Calculated properties

Q: What does OFR2 give for orthorhombic NiCuGa (Amm2)?
A: The density of states within about 0.2 eV of the Fermi level is 0.378 states/eV per atom.

Q: What does vdW-DF3-opt1 give for Ag3Pd (Pm-3m) (remark: doubtful)?
A: The density of states within about 0.2 eV of the Fermi level is 0.267 states/eV per atom and the mean Fermi velocity is 9.096 10⁵ m/s.

Q: What does r²SCAN+rVV10 give for rhombohedral Sn2Cd2SeTe3 (R3m)?
A: The volume is 28.3 Å³/atom.

Q: What does DFT (r2SCAN) give for orthorhombic CaGe (Cmcm) (+1.5% biaxial strain parallel to (001)) (remark: doubtful)?
A: The mean Fermi velocity is 3.887 10⁵ m/s.

Q: What does HISS+SOC give for NaTe (Pbam)?
A: The calculated band gap is 1.00 eV.

Q: What does PET-OMAD-S (machine-learned potential) give for Pt2SSe (P-4m2) (remark: without LO-TO splitting)?
A: The highest zone-center phonon is 418 cm-1.

Task: estimate the rVV10 result for V2CP2 (C2/m).
Answer: density of states within about 0.2 eV of the Fermi level 0.430 states/eV per atom

Q: What does hybrid DFT (HSE06) give for Sr2ScIn3O8 (Cm)?
A: The calculated band gap is 3.73 eV.

Task: estimate the hybrid DFT (HSE06) result for tetragonal ZrW2Mo5 (I4/mmm).
Answer: lowest optical phonon at the zone centre (negative if imaginary) 121.8 cm⁻¹

Task: estimate the DFT (PBEsol) result for monoclinic Sc3In3Ga2N8 (P2/m) (-1.2% biaxial strain parallel to (010)).
Answer: lowest optical phonon at the zone centre (negative if imaginary) 104.6 cm⁻¹, mean electronic relative permittivity 9.446 and long-wavelength refractive index (mean over directions) 3.073

Q: What does HSEsol give for cubic CuBC4N4 (P-43m) (under uniaxial strain of -3% in the [001] direction) (remark: without LO-TO splitting)?
A: The highest zone-center phonon is 2380 cm-1.

Q: What does DFT (r2SCAN) give for tetragonal RbNaMg2As2 (P4mm)?
A: The electron effective mass is 0.17 m_e.

Task: estimate the mBEEF result for tetragonal In3CuCl4 (I-42m).
Answer: hole mass (harmonic mean over directions) 2.978 m_e

Q: What does rSCAN give for cubic NiRhAl2 (Fm-3m)?
A: The volume is 12.6 Å³/atom.

Task: estimate the MS2 result for tetragonal InGa2AlP4 (P-42m) (-0.5% biaxial strain parallel to (001)).
Answer: calculated smallest direct gap 1.955 eV

Task: estimate the optPBE-vdW result for monoclinic NbF2Cl2 (P2/c) (pressurized to 4.5 GPa).
Answer: volume 17.8 Å³/atom